Calculated properties

According to PET-OMat-S (machine-learned potential), Be2Sc (Fd-3m) (at 9 GPa) has a volume of 11.8 A^3/atom.
At the DFT (PBE) level, NbW3 (Ama2) shows a volume of 16.8 A^3/atom.
At the MACE-MPA-0 (machine-learned potential) level, NaCl-type ZrS shows a bulk elastic modulus of 137 GPa.
According to PBE+D3(BJ), ordered AlSe0.75S0.25 (P3m1) (+3% biaxial strain in the (0001) plane) has a calculated band-gap energy of 1.05 eV.